alpha-Al2O3 [#167], substitutional Ge impurity at the Al site paired with a substitutional Zr impurity at the Al site, charge 0 by r2SCAN (remark: such values missed their lab check, which had only other elements) => Al 2p ΔBE (initial state, defective minus perfect crystal, 2-atom average at 2.9 Å from the defect center) -0.01 eV, Al 2p ΔBE (initial state, defective minus perfect crystal, 3-atom average at 3.1 Å from the defect center) -0.24 eV
the reaction SiH(CH3)3* → SiH(CH3)2* + CH3* on Ir(111) precovered with 3.1 acac per nm², 1.61 nm² cell, acac: acetylacetonate by RPBE//rev-vdW-DF2 (remark: the layer has a lower arrangement that the search missed; the layer rearranges into a lower form than its reference; the search may have missed a lower arrangement of the layer; the barrier may be too low, as DFT didn't follow the whole path) => saddle-point energy with respect to the gaseous reactant 3.82 eV
Nb2N [#162], bound Cl–vacancy pair, with the vacancy on the Nb site,, Cl next to 5 Nb and 4 N by PBEsol on rescaled r²SCAN geometries (remark: not checked against measurements; the lowest interstitial has a host atom off its site, which may take a high barrier to reach; in the undisturbed crystal it would dissolve less, bind to vacancies more strongly and perhaps move faster) => E_b of interstitial Cl to the vacancy (no ZPE, E_b > 0 for attraction) 3.59 eV, Cl–vacancy binding energy (relative to interstitial Cl, positive for attraction, with r2SCAN ZPE correction) 3.61 eV
diffusion of the Si self-interstitial along the coincidence interface of Si-terminated CoSi2(111) with N-terminated wurtzite AlN(000-1), matched at 9:13 surface cells, rotated by 13.9°, AlN strained by 0.7% and 0.7% by PBEsol (remark: the same calculation in r2SCAN missed its lab check; an idealized interface; the defect's lowest form includes an antisite, and might come apart) => defect formation energy at the boundary minus that of the same defect in bulk CoSi2 -1.40 eV
CH3 adsorbed on Rh(111) precovered with 1.3 hfac per nm², 1.57 nm² cell, hfac: hexafluoroacetylacetonate by rev-vdW-DF2 => net Bader charge of the adsorbate -0.14 e, adsorbate-induced work function change -0.15 eV, maximum harmonic vibrational wavenumber of the adsorbate 2784 cm^-1
zb-Al0.75Sc0.25N supercell whose cation sublattice is 2.08% silicon and whose anion sublattice is 2.08% carbon, stress-free, one quasi-random Al35Sc12SiCN47 cell by PBEsol (remark: not checked against measurements) => cell length a 4.494 Å
clean (0001) surface of cobalt, band of the antisymmetric Mo-Cl stretch of Cl bonded to Co and Mo (one mode per cell) at the reacting site after the step MoCl5 → MoCl4* + Cl*, 0.8 nm² cell by PBEsol (remark: such values missed their lab check in r2SCAN+rVV10; the product may have lower forms) => harmonic wavenumber 318 cm^-1
amorphous InGaZnO4 (cooled at 270 K/ps), O vacancy holding one H (charge 0; as H on metal; the missing O was bonded to 2 In and 1 Ga; nearest metals In at 2.0 Å, In at 2.1 Å, Ga at 2.2 Å, Ga at 3.4 Å and In at 3.5 Å) by LAK on r²SCAN geometries (remark: not checked against measurements; a learned potential made the glass; the structure isn't a minimum in HSE06; this form is never the stable one in HSE06) => root-mean-square width of the entire electron spin resonance spectrum arising from indium, gallium and hydrogen hyperfine interactions 318.4 mT, rms width of the whole ESR spectrum from In, Ga and H hyperfine coupling with the dominant nucleus omitted 79.9 mT, spin delocalization (participation ratio, fraction of the ~170-atom cell) 0.052